AgBr6NaSn2 (R3) was studied in PBEsol+D3(BJ) (remark: doubtful: it includes the strain energy of another functional's geometry), where its E_f equals -1.0 eV atom⁻¹.
Within DFT-PBEsol, AlCu3In2O6 (C2/m) is found to have a Debye temperature derived from elastic moduli of 413.8 K.
AlC2W2 (Immm) was studied in DFT-r2SCAN (remark: without LO-TO splitting), where its highest-frequency Γ mode without LO–TO splitting equals 701 cm-1.
Within DFT-PBEsol, AgGe2PdSr (I-4m2) is found to have an E_f of -0.5 eV atom⁻¹.
Within DFT-r2SCAN, Cr3Si (Pm-3n) (-1% biaxial strain in the (111) plane) is found to have a density of states N(E) averaged over approximately EF ± 0.2 eV of 0.642 states/eV per atom, a strain-induced change in total energy of 3.754 meV atom⁻¹ and a ⟨σ∥⟩ (tension positive) of -5.493 GPa.
Within HSE12, niobium monotelluride (P-6m2) is found to have a mean atomic volume of 21 A^3/atom.
Within WC, AgGaZr2 (P4/mmm) is found to have a density of states N(E) averaged over approximately EF ± 0.2 eV of 0.851 states/eV per atom and an average vF of 3.863 10⁵ m/s.
CdHg2ZnS4 (Cm) was studied in DFT-PBEsol, where its bulk modulus B0 equals 64 GPa.